Task: estimate the DFT (r2SCAN) result for 119Sn Mössbauer spectroscopy of tetragonal ordered Ni₃Sn₀.₂Ge₀.₈ in P4/mmm.
Answer: Sn Mössbauer isomer shift with respect to CaSnO₃ or SnO₂ 1.42 mm/s, tin quadrupole splitting Δ -0.18 mm/s, Vzz at the Sn nucleus 2.19 ×10²¹ V/m² and Sn-site field-gradient asymmetry parameter 0.00

Task: estimate the DFT (r2SCAN) result for 119Sn Mössbauer spectroscopy of orthorhombic Sb1 Sn1 V1 in Fddd.
Answer: Sn Mössbauer isomer shift with respect to CaSnO₃ or SnO₂ 2.15 mm/s, tin quadrupole splitting Δ 1.78 mm/s, Vzz at the Sn nucleus -21.2 ×10²¹ V/m² and Sn-site field-gradient asymmetry parameter 0.23

Q: What does DFT (r2SCAN) give for 119Sn Mössbauer spectroscopy of cubic Mg1 Rh1 Sc1 Sn1 in F-43m?
A: The Sn Mössbauer isomer shift with respect to CaSnO₃ or SnO₂ is 1.34 mm/s and the tin quadrupole splitting Δ is 0.00 mm/s.

Task: estimate the DFT (r2SCAN) result for 119Sn Mössbauer spectroscopy of tetragonal Ni1 Pt2 Sn1 in I4/mmm.
Answer: Sn Mössbauer isomer shift with respect to CaSnO₃ or SnO₂ 1.13 mm/s, tin quadrupole splitting Δ 0.21 mm/s, Vzz at the Sn nucleus -2.52 ×10²¹ V/m² and Sn-site field-gradient asymmetry parameter 0.00

Task: estimate the r2SCAN+rVV10 result for the 119Sn Mössbauer spectrum of Cs2Sn2Se3 in P-1.
Answer: Sn Mössbauer isomer shift with respect to CaSnO₃ or SnO₂ 2.95 mm/s, tin quadrupole splitting Δ 1.15 mm/s, Vzz at the Sn nucleus -13.8 ×10²¹ V/m² and Sn-site field-gradient asymmetry parameter 0.14

Task: estimate the DFT (r2SCAN) result for 119Sn Mössbauer spectroscopy of tetragonal Ge1 O6 Sn1 V1 in P4₂nm.
Answer: Sn Mössbauer isomer shift with respect to CaSnO₃ or SnO₂ 0.12 mm/s, tin quadrupole splitting Δ -0.49 mm/s, Vzz at the Sn nucleus 5.88 ×10²¹ V/m² and Sn-site field-gradient asymmetry parameter 0.04

Q: What does DFT (r2SCAN) give for 119Sn Mössbauer spectroscopy of orthorhombic Hf2 Sc1 Sn1 in Cmcm?
A: The Sn Mössbauer isomer shift with respect to CaSnO₃ or SnO₂ is 1.70 mm/s, the tin quadrupole splitting Δ is 0.25 mm/s, the Vzz at the Sn nucleus is -2.94 ×10²¹ V/m² and the Sn-site field-gradient asymmetry parameter is 0.35.

Task: estimate the DFT (r2SCAN) result for the 119Sn Mössbauer spectrum of Co4Ga3Sn in R-3m.
Answer: Sn Mössbauer isomer shift with respect to CaSnO₃ or SnO₂ 1.22 mm/s, tin quadrupole splitting Δ -0.09 mm/s, Vzz at the Sn nucleus 1.07 ×10²¹ V/m² and Sn-site field-gradient asymmetry parameter 0.00

Q: What does DFT (r2SCAN) give for 119Sn Mössbauer spectroscopy of monoclinic C1 Na2 O7 S1 Sn1 in P2₁/m?
A: The Sn Mössbauer isomer shift with respect to CaSnO₃ or SnO₂ is 3.76 mm/s, the tin quadrupole splitting Δ is 1.89 mm/s, the Vzz at the Sn nucleus is -22.5 ×10²¹ V/m² and the Sn-site field-gradient asymmetry parameter is 0.25.

Q: What does DFT (r2SCAN) give for 119Sn Mössbauer spectroscopy of monoclinic Cu1 Na1 S3 Sn1 in P2₁/m?
A: The Sn Mössbauer isomer shift with respect to CaSnO₃ or SnO₂ is 1.43 mm/s, the tin quadrupole splitting Δ is -0.43 mm/s, the Vzz at the Sn nucleus is 4.57 ×10²¹ V/m² and the Sn-site field-gradient asymmetry parameter is 0.92.

Q: What does DFT (r2SCAN) give for 119Sn Mössbauer spectroscopy of monoclinic Au1 Pd4 Sn1 in C2/m?
A: The Sn Mössbauer isomer shift with respect to CaSnO₃ or SnO₂ is 1.50 mm/s, the tin quadrupole splitting Δ is -0.68 mm/s, the Vzz at the Sn nucleus is 8.15 ×10²¹ V/m² and the Sn-site field-gradient asymmetry parameter is 0.20.

Q: What does DFT (r2SCAN) give for 119Sn Mössbauer spectroscopy of hexagonal Nb1 Ni2 Sn1 in P6₃/mmc?
A: The Sn Mössbauer isomer shift with respect to CaSnO₃ or SnO₂ is 1.34 mm/s, the tin quadrupole splitting Δ is -1.07 mm/s, the Vzz at the Sn nucleus is 12.9 ×10²¹ V/m² and the Sn-site field-gradient asymmetry parameter is 0.00.